{"compound": "Ga₃Al₂P₅(100) surface", "space_group": "#44", "system": "7.7 Å film", "method": "DFT-r2SCAN", "E_vac − E_VBM [eV]": 5.78}
{"compound": "TiSiO₄(10-10) surface", "space_group": "#186", "system": "4.8 Å film", "method": "mTASK", "EA [eV]": 4.16}
{"compound": "Rh2Sb", "space_group": "Pnma", "method": "N12", "computed VBM–CBM gap [eV]": 0.00}
{"compound": "Sr₂PdO₄", "space_group": "#55", "method": "DFT-PBEsol", "remark": "without LO-TO splitting", "highest Γ-point phonon frequency [cm-1]": 561}
{"compound": "Ga5NP4", "space_group": "Imm2", "method": "DFT-PBEsol", "remark": "doubtful: the gap is so narrow that the bands may be inverted", "directional harmonic mean hole mass ⟨1/m_h*⟩⁻¹ [m0]": 0.335}
{"compound": "In₅Sn(10-10) surface", "space_group": "#155", "system": "9.9 Å film", "method": "BEEF-vdW", "remark": "doubtful", "electronic density of states near the Fermi level (within about 0.2 eV) [states/eV per atom]": 0.405}
{"compound": "CoPd₄Al₅(110) surface", "space_group": "#123", "system": "6.3 Å film", "method": "DFT-PBEsol", "surface formation energy [J m⁻²]": 1.58}
{"compound": "TiTaWAl(110) surface", "space_group": "#99", "system": "6.9 Å film", "method": "DFT (LDA)", "remark": "doubtful: it includes the strain energy of another functional's geometry", "surface formation energy [J m⁻²]": 2.60}